DFT results

Within r2SCAN meta-GGA, K3Mo2O7Br [P6_3/mmc] is found to have an avg. on-site spring constant k of K of 28 N/m, an avg. on-site spring constant k of Mo of 970 N/m, an avg. on-site spring constant k of O of 265 N/m and an avg. on-site spring constant k of Br of 29 N/m.

Within r2SCAN meta-GGA, Bi2O2S [Pnnm] is found to have an avg. on-site spring constant k of Bi of 147 N/m, an avg. on-site spring constant k of O of 136 N/m and an avg. on-site spring constant k of S of 52 N/m.

Within r2SCAN+rVV10, CsTmCdTe3 [Cmcm] is found to have an avg. on-site spring constant k of Cs of 24 N/m, an avg. on-site spring constant k of Tm of 85 N/m, an avg. on-site spring constant k of Cd of 86 N/m and an avg. on-site spring constant k of Te of 84 N/m.

Within r2SCAN+rVV10, InAlSeS2 [Cmc2_1] is found to have an avg. on-site spring constant k of In of 122 N/m, an avg. on-site spring constant k of Al of 190 N/m, an avg. on-site spring constant k of Se of 131 N/m and an avg. on-site spring constant k of S of 134 N/m.

Within r2SCAN meta-GGA, Cu2ZnO4 [I41/amd] is found to have an avg. on-site spring constant k of Cu of 429 N/m, an avg. on-site spring constant k of Zn of 157 N/m and an avg. on-site spring constant k of O of 237 N/m.

Within r2SCAN+rVV10, GaGeS [R-3m] is found to have an avg. on-site spring constant k of Ga of 146 N/m, an avg. on-site spring constant k of Ge of 237 N/m and an avg. on-site spring constant k of S of 119 N/m.

Within r2SCAN meta-GGA, ordered ZnTe0.2Se0.8 [R3m] is found to have an avg. on-site spring constant k of Zn of 96 N/m, an avg. on-site spring constant k of Te of 148 N/m and an avg. on-site spring constant k of Se of 130 N/m.

Within r2SCAN+rVV10, Pb2CdBr6 [P-3] is found to have an avg. on-site spring constant k of Pb of 58 N/m, an avg. on-site spring constant k of Cd of 67 N/m and an avg. on-site spring constant k of Br of 52 N/m.

LaNiBi [F-43m] was studied in r2SCAN meta-GGA, where its avg. on-site spring constant k of La equals 122 N/m, its avg. on-site spring constant k of Ni equals 37 N/m and its avg. on-site spring constant k of Bi equals 109 N/m.

KLaTiO4 [P4/nmm] was studied in r2SCAN meta-GGA, where its avg. on-site spring constant k of K equals 54 N/m, its avg. on-site spring constant k of La equals 197 N/m, its avg. on-site spring constant k of Ti equals 439 N/m and its avg. on-site spring constant k of O equals 172 N/m.

Within r2SCAN+rVV10, AgInTeSe [I2_12_12_1] is found to have an avg. on-site spring constant k of Ag of 48 N/m, an avg. on-site spring constant k of In of 124 N/m, an avg. on-site spring constant k of Te of 115 N/m and an avg. on-site spring constant k of Se of 111 N/m.

Within r2SCAN meta-GGA, BiGa3(BO3)4 [R32] is found to have an avg. on-site spring constant k of Bi of 184 N/m, an avg. on-site spring constant k of Ga of 273 N/m, an avg. on-site spring constant k of B of 615 N/m and an avg. on-site spring constant k of O of 346 N/m.

Ag2CuP2O7 [C2/c] was studied in r2SCAN meta-GGA, where its avg. on-site spring constant k of Ag equals 66 N/m, its avg. on-site spring constant k of Cu equals 229 N/m, its avg. on-site spring constant k of P equals 964 N/m and its avg. on-site spring constant k of O equals 345 N/m.

BaMgBiF [P4/nmm] was studied in r2SCAN+rVV10, where its avg. on-site spring constant k of Ba equals 76 N/m, its avg. on-site spring constant k of Mg equals 69 N/m, its avg. on-site spring constant k of Bi equals 85 N/m and its avg. on-site spring constant k of F equals 49 N/m.

Tl3AsS4 [Pnma] was studied in r2SCAN+rVV10, where its avg. on-site spring constant k of Tl equals 29 N/m, its avg. on-site spring constant k of As equals 301 N/m and its avg. on-site spring constant k of S equals 103 N/m.

Within r2SCAN meta-GGA, CsCl-type ruthenium monosilicide is found to have an avg. on-site spring constant k of Ru of 264 N/m and an avg. on-site spring constant k of Si of 156 N/m.